r²SCAN ΔSCF on HSE06 geometries predicts that a Si atom (bonded to 1 H at 1.55 Å, 1 O at 1.73 Å and 3 Si at 2.41 to 2.46 Å; bonded to the added H; 0.6 Å into the Si from the interface) at interstitial H (charge -1; 0.3 Å into the Si from the interface) in a stack of (110)Si/SiO2 structure (remark: atoms' shifts narrowly missed their lab check; one small model of the interface; the frozen core made Si's shifts 12% too large in test molecules) has a core-level Si 2p binding-energy shift (relative to the mean line inside the Si without the defect) of 0.18 eV.

r²SCAN ΔSCF gives a complex of a C interstitial and a vanadium dopant on a Si site in 4H-silicon carbide (4H polytype, charge +3, on the Si site with 4 C at 1.88 to 1.89 Å, atom: Si with 4 C at 1.83 to 2.31 Å and 1 V at 2.55 Å, 2.6 Å from the defect) (remark: such values missed their lab check; the frozen core may make Si's shifts 10 to 20% too large) a core-level Si 2p binding-energy shift (relative to the same site in the perfect crystal) of 1.89 eV, a core-level Si 2p binding-energy shift (relative to the mean over Si's sites in the perfect crystal) of 1.91 eV, an initial-state part of the Si 2p shift (relative to the same site in the perfect crystal) of 2.07 eV and a final-state (screening) part of the Si 2p shift (relative to the same site in the perfect crystal) of -0.18 eV.

r²SCAN ΔSCF on HSE06 geometries gives a Si atom (bonded to 3 Si at 2.36 to 2.50 Å; 2.0 Å from the defect's centre; 7.8 Å into the Si from the other interface) at a Si vacancy (charge 0; 7.5 Å into the Si from the interface) in a stack of commensurately grown Si0.75Ge0.25 on the (001) surface of silicon (remark: atoms' shifts narrowly missed their lab check; one small model of the interface; the frozen core made Si's shifts 12% too large in test molecules) a core-level Si 2p binding-energy shift (relative to the same atom without the defect) of -0.08 eV.

HSE06 ΔSCF predicts that a Si atom (bonded to 1 H at 1.48 Å, 2 Si at 2.32 to 2.33 Å and 1 Ge at 2.38 Å; bonded to the added H; 1.6 Å into the Si0.75Ge0.25 from the Si0.75Ge0.25/SiO2 interface at the channel's upper face) at a Si vacancy with added 2 H (charge 0; 2.5 Å into the Si0.75Ge0.25 from the Si0.75Ge0.25/SiO2 interface at the channel's upper face) in a stack of HfO2/SiO2/Si0.75Ge0.25(001) (channel strained to Si) (remark: atoms' shifts narrowly missed their lab check; one small model of the interface; the alloy is an ordered stand-in; the frozen core made Si's shifts 12% too large in test molecules) has a core-level Si 2p binding-energy shift (relative to the same atom without the defect) of -0.05 eV.

HSE06 ΔSCF predicts that a Si atom (bonded to 2 O at 1.62 to 1.64 Å and 2 N at 1.70 to 1.78 Å; bonded to the added O; 3.5 Å into the amorphous Si4O5N2 from the interface) at an N dangling bond (backed by two Si) with O in place of the N (charge 0; 3.6 Å into the amorphous Si4O5N2 from the interface) in a stack of (001)Si/Si4O5N2 structure (remark: atoms' shifts narrowly missed their lab check; one small model of the interface; the frozen core made Si's shifts 12% too large in test molecules) has a core-level Si 2p binding-energy shift (relative to the same atom without the defect) of 0.37 eV.

r²SCAN ΔSCF on HSE06 geometries gives a Si atom (bonded to 3 O at 1.58 Å and 1 H at 1.61 Å; bonded to the added H; 5.1 Å into the amorphous SiO2 from the interface) at an O vacancy with added H (charge +1; 5.7 Å into the amorphous SiO2 from the interface) in a stack of simulation model 2 of a non-crystalline SiO2 layer over non-crystalline InGaZnO4 (remark: atoms' shifts narrowly missed their lab check; one small model of the interface; a final state kept from drawing electrons into an empty level; the frozen core made Si's shifts 12% too large in test molecules) a core-level Si 2p binding-energy shift (relative to the same atom without the defect) of 1.43 eV.

r²SCAN ΔSCF on HSE06 geometries gives a Si atom (bonded to 3 O at 1.61 to 1.65 Å and 1 Si at 2.38 Å; 1.4 Å from the defect's centre; 5.1 Å into the amorphous SiO2 from the interface) at an O vacancy (charge 0; 5.7 Å into the amorphous SiO2 from the interface) in a stack of orthorhombic Hf0.5Zr0.5O2(100)/amorphous SiO2 stack (remark: atoms' shifts narrowly missed their lab check; one small model of the interface; the alloy is an ordered stand-in; the frozen core made Si's shifts 12% too large in test molecules) a core-level Si 2p binding-energy shift (relative to the mean line inside the amorphous SiO2 without the defect) of -0.93 eV.

PBEsol ΔSCF on HSE06 geometries gives a Si atom (bonded to 4 C at 1.87 to 1.92 Å; 2.9 Å from the defect's centre; 3.2 Å into the 4H-SiC from the interface at the Si face (0001) of 4H-SiC) at a regular C-C bond with added O (charge 0; 0.5 Å into the 4H-SiC from the interface at the Si face (0001) of 4H-SiC) in a stack of SiO2 on 4H-SiC(0001) and (000-1) (model 4) (remark: atoms' shifts narrowly missed their lab check; one small model of the interface; a bond of the stack has broken; the named bond stays whole, and another breaks; the frozen core made Si's shifts 12% too large in test molecules) a core-level Si 2p binding-energy shift (relative to the mean line inside the 4H-SiC without the defect) of 0.01 eV, an initial-state part of the Si 2p shift (relative to the mean line inside the 4H-SiC without the defect) of -0.03 eV and a final-state (screening) part of the Si 2p shift (relative to the mean line inside the 4H-SiC without the defect) of 0.04 eV.

r²SCAN ΔSCF on HSE06 geometries predicts that an added Si atom (bonded to 4 N at 1.71 to 1.80 Å; 6.8 Å into the amorphous Si3N4 from the interface) at interstitial Si (charge +2; 6.8 Å into the amorphous Si3N4 from the interface) in a stack of SiO2 film on Si3N4 (remark: atoms' shifts narrowly missed their lab check; one small model of the interface; includes a wider rearrangement of the stack; a bond of the stack has broken; the frozen core made Si's shifts 12% too large in test molecules; not converged with the cell's size) has a core-level Si 2p binding-energy shift (relative to the mean line inside the amorphous Si3N4 without the defect) of 1.06 eV.

HSE06 ΔSCF gives a Si atom (bonded to 1 H at 1.56 Å and 3 Si at 2.33 to 2.34 Å; bonded to the added H; 0.9 Å into the Si from the interface) at interstitial H (charge +1; at the interface) in a stack of commensurately grown Si0.5Ge0.5 on the (001) surface of silicon (remark: atoms' shifts narrowly missed their lab check; one small model of the interface; the frozen core made Si's shifts 12% too large in test molecules; includes this model's interface dipole) a core-level Si 2p binding-energy shift (relative to the mean line inside the Si0.5Ge0.5 without the defect) of 0.85 eV.

r²SCAN ΔSCF on HSE06 geometries gives a Si atom (bonded to 1 F at 1.62 Å and 3 Si at 2.34 to 2.37 Å; bonded to the added F; 1.0 Å into the Si0.75Ge0.25 from the interface) at a Si dangling bond (backed by three Si, a centre of the Pb family) with added F (charge 0; 0.3 Å into the Si0.75Ge0.25 from the interface) in a stack of SiO2 on Si0.75Ge0.25(110) pseudomorphic to Si (remark: atoms' shifts narrowly missed their lab check; one small model of the interface; the frozen core made Si's shifts 12% too large in test molecules) a core-level Si 2p binding-energy shift (relative to the same atom without the defect) of 0.95 eV.

r²SCAN ΔSCF on HSE06 geometries predicts that a Si atom (bonded to 3 O at 1.58 to 1.60 Å and 1 H at 1.60 Å; bonded to the added H; 1.9 Å into the amorphous SiO2 from the interface at the Ga face (0001) of GaN) at an O vacancy with added H (charge +1; 0.9 Å into the amorphous SiO2 from the interface at the Ga face (0001) of GaN) in a stack of SiO2 on the polar planes of GaN (remark: atoms' shifts narrowly missed their lab check; one small model of the interface; the frozen core made Si's shifts 12% too large in test molecules) has a core-level Si 2p binding-energy shift (relative to the same atom without the defect) of 0.71 eV.